First-principles data

## ZrSn3SSe7 (space group P1, triclinic)
N12 results
calculated HOMO-LUMO energy gap ΔE_HL: 0.000 eV

## Sn2Ge3S2Se3 (space group Cm, monoclinic)
DFT-PBEsol results
calculated HOMO-LUMO energy gap ΔE_HL: 0.149 eV

## In5Ga2N7 (space group I-4m2, tetragonal), tin replacing indium (SnIn) (site 1 of 3), 20% Sn doping
r2SCAN+SOC results
calculated HOMO-LUMO energy gap ΔE_HL: 0.000 eV

## CdHgTe2 (space group P3m1), Al substituting for Cd (site 3 of 3), 1 in 9
DFT-PBEsol results
calculated HOMO-LUMO energy gap ΔE_HL: 0.000 eV

## In2NP (space group P3m1, trigonal), carbon replacing phosphorus (CP) (site 1 of 2), 1/8 substitution
DFT-HSE06 results
calculated HOMO-LUMO energy gap ΔE_HL: 0.000 eV

## LiBa4Ta3O12 (space group Im-3m), neutral Li-on-Ta antisite, 40-atom cell
DFT-HSE06 results
calculated HOMO-LUMO energy gap ΔE_HL: 0.000 eV
total spin moment per cell: 4 μB
largest local magnetic moment (spin contribution): 0.715 μB

## Mg3Cd5Se8 (space group Pm, monoclinic), arsenic replacing selenium (AsSe) (site 6 of 6), 1/16 substitution
DFT-HSE06 results
calculated HOMO-LUMO energy gap ΔE_HL: 1.051 eV
total spin moment per cell: 1 μB
largest local magnetic moment (spin contribution): 0.313 μB

## BaFeO6I (space group P312), neutral Ba interstitial, 27-atom cell
DFT-HSE06 results
remark: not the ground state
calculated HOMO-LUMO energy gap ΔE_HL: 0.887 eV
total spin moment per cell: 13 μB
largest local magnetic moment (spin contribution): 4.141 μB

## Ga6Al2P5Sb3 (space group R3m, rhombohedral), neutral aluminum vacancy (VAl) (site 2 of 2), 48-atom supercell
optB88-vdW results
calculated HOMO-LUMO energy gap ΔE_HL: 0.000 eV

## RbMg4Sb3 (space group R-3m, rhombohedral), neutral antimony vacancy (VSb) (8-fold site), 32-atom supercell
DFT-HSE06 results
calculated HOMO-LUMO energy gap ΔE_HL: 0.000 eV

## Ti3Ni4Ge2Si2 (space group C2/m, monoclinic), zinc replacing nickel (ZnNi), 1/12 substitution
DFT-HSE06 results
calculated HOMO-LUMO energy gap ΔE_HL: 0.000 eV

## MgCu2GeTe4 (space group I-42m, tetragonal), palladium replacing copper (PdCu), 1/8 substitution
DFT (LDA) results
calculated HOMO-LUMO energy gap ΔE_HL: 0.000 eV

## CaMn2SnO6 (space group R3, rhombohedral), gallium replacing tin (GaSn), 1/4 substitution
DFT-HSE06 results
calculated HOMO-LUMO energy gap ΔE_HL: 0.000 eV
total spin moment per cell: 31 μB
largest local magnetic moment (spin contribution): 4.290 μB

## In3Al4As4Sb3 (space group Cm, monoclinic), neutral indium on the antimony site (InSb) (site 1 of 3), 42-atom supercell
vdW-DF-cx results
remark: doubtful: the moment doesn't fit the electron count, so bands are partly filled on this k-mesh
calculated HOMO-LUMO energy gap ΔE_HL: 0.000 eV

## YSc3C2S2 (space group P3m1, trigonal)
DFT-r2SCAN results
calculated HOMO-LUMO energy gap ΔE_HL: 0.100 eV

## K2Cu3Se4O12 (space group P-1)
DFT-HSE06 results
calculated HOMO-LUMO energy gap ΔE_HL: 3.259 eV
largest local magnetic moment (spin contribution): 0.784 μB

## Bi (elemental bismuth) (space group P6_3/mmc, hexagonal), neutral native bismuth interstitial (Bi_i), 32-atom supercell
SG4 results
calculated HOMO-LUMO energy gap ΔE_HL: 0.000 eV

## In3NPAs (space group Cm, monoclinic), sulfur replacing phosphorus (SP) (site 1 of 2), 1/6 substitution
DFT-r2SCAN results
calculated HOMO-LUMO energy gap ΔE_HL: 0.000 eV

## Hf4S2Se5Te (space group Pm, monoclinic), oxygen replacing selenium (OSe) (site 5 of 5), 1/10 substitution
rVV10 results
calculated HOMO-LUMO energy gap ΔE_HL: 0.086 eV

## WMoAl2N4 (space group P3m1), B substituting for N (next to 4 Al), 1 in 16
DFT-r2SCAN results
calculated HOMO-LUMO energy gap ΔE_HL: 0.000 eV

## Y7CoI12 (space group R-3), Lu substituting for Y (6-fold site), 7.14% Lu
DFT-PBEsol results
calculated HOMO-LUMO energy gap ΔE_HL: 0.125 eV
calculated largest energy gap near the Fermi level: 0.336 eV

## Hg3Zn3S2Se4 (space group P3m1, trigonal)
DFT-r2SCAN results
calculated HOMO-LUMO energy gap ΔE_HL: 0.143 eV

## In2AlAs3 (space group P63mc), Cd substituting for In (site 1 of 2), 1 in 16
DFT-HSE06 results
calculated HOMO-LUMO energy gap ΔE_HL: 0.000 eV

## CaGa2As2 (space group P6_3/mmc, hexagonal), mercury replacing gallium (HgGa), 1/28 substitution
r2SCAN-L results
calculated HOMO-LUMO energy gap ΔE_HL: 0.000 eV